Calculated properties

Ga5N2PAs2 (space group R3m); DFT-r2SCAN; volume: 17.5 Å³ per atom
LaTlSeTe (space group R3m); AM05; hole mass (harmonic mean over directions): 0.298 m_e; shear modulus (Hill average): 18.96 GPa; Young's modulus (Hill average): 47.78 GPa; elastic constant C11: 60.34 GPa; elastic constant C12: 18.25 GPa